{"compound": "BeSi2O5", "space_group": "Ccc2", "method": "r²SCAN+rVV10", "volume per atom [Å^3/atom]": 11.4}
{"compound": "cesium metaphosphate", "space_group": "Pnma", "method": "r²SCAN0", "volume per atom [Å^3/atom]": 19.7}
{"compound": "Cr2Cu5Ga3", "space_group": "P21/m", "method": "r2SCAN", "volume per atom [Å^3/atom]": 12.8}
{"compound": "AuSnO(BO3)", "space_group": "P-1", "method": "r²SCAN+rVV10", "volume per atom [Å^3/atom]": 13.8}
{"compound": "CaCuMn2Tc4O12", "space_group": "Immm", "method": "r²SCAN+U", "volume per atom [Å^3/atom]": 10.9}
{"compound": "NbGa3B2", "space_group": "Amm2", "method": "r2SCAN", "volume per atom [Å^3/atom]": 14.6}
{"compound": "Li2Ti2VN5", "space_group": "Cm", "method": "r2SCAN", "volume per atom [Å^3/atom]": 9.2}
{"compound": "Cu2Zn3S4", "space_group": "P41212", "method": "r²SCAN+rVV10", "volume per atom [Å^3/atom]": 17.8}